Computed values

* Sc3Si2 (space group P4/mbm): r2SCAN+rVV10 ρ 3.29 g/cc, energy above the convex hull of competing phases 54 meV/atom, cohesive energy per atom 5.24 eV per atom, total density of states (TDOS) at EF 0.76 per eV per atom
* La3Pt4In7 (space group C2/m): r2SCAN ρ 10.24 g/cc, energy above the convex hull of competing phases 10 meV/atom, cohesive energy per atom 4.54 eV per atom, total density of states (TDOS) at EF 0.48 per eV per atom
* Tb3Co2Ge4 (space group C2/m): r2SCAN ρ 8.65 g/cc, energy above the convex hull of competing phases 16 meV/atom, total density of states (TDOS) at EF 0.46 per eV per atom
* LuTaC2 (space group R-3m): r2SCAN ρ 12.68 g/cc, energy above the convex hull of competing phases -97 meV/atom, cohesive energy per atom 7.63 eV per atom, total density of states (TDOS) at EF 0.13 per eV per atom
* HfP (hafnium phosphide) (space group Fm-3m): r2SCAN ρ 9.76 g/cc, energy above the convex hull of competing phases 76 meV/atom, cohesive energy per atom 6.23 eV per atom, total density of states (TDOS) at EF 0.40 per eV per atom [expt.: HfP (hexagonal, P63/mmc): density = 9.78 g/cm³ (theoretical (X-ray) density)]
* chalcopyrite silver gallium selenide: r2SCAN ρ 5.60 g/cc, energy above the convex hull of competing phases -40 meV/atom, cohesive energy per atom 3.23 eV per atom [expt.: density = 5.84 g/cm³ (chalcopyrite, X-ray), cohesive energy = 3.651 eV per atom (mass spectrometry)]
* ordered Ge0.125Si0.875 (space group P-43m): r2SCAN ρ 2.73 g/cc, energy above the convex hull of competing phases 4 meV/atom, cohesive energy per atom 4.57 eV per atom
* BaMg4Sn2 (space group P42/mnm): r2SCAN ρ 4.06 g/cc, energy above the convex hull of competing phases 19 meV/atom, cohesive energy per atom 2.60 eV per atom, total density of states (TDOS) at EF 0.40 per eV per atom
* Ti5Nb5Ge6 (space group Amm2): r2SCAN ρ 7.04 g/cc, energy above the convex hull of competing phases 61 meV/atom, cohesive energy per atom 5.54 eV per atom, total density of states (TDOS) at EF 0.60 per eV per atom
* Si2BP (space group R3m): r2SCAN ρ 2.58 g/cc, cohesive energy per atom 4.69 eV per atom, total density of states (TDOS) at EF 0.019 per eV per atom
* Cs2ZrSe3 (space group Cmcm): r2SCAN ρ 4.32 g/cc, energy above the convex hull of competing phases -72 meV/atom, cohesive energy per atom 4.08 eV per atom
* Cd4Te2SeS (space group I-42m): r2SCAN+rVV10 ρ 5.56 g/cc, energy above the convex hull of competing phases 26 meV/atom, cohesive energy per atom 2.62 eV per atom